Computed values

Q: What does r²SCAN+D3(BJ) give for gallium monoarsenide (-3% biaxial strain in (001), no Poisson relaxation)?
A: The energy relative to the unstrained cell is 24.27 meV/atom and the mean in-plane stress, positive in tension is -6.117 GPa.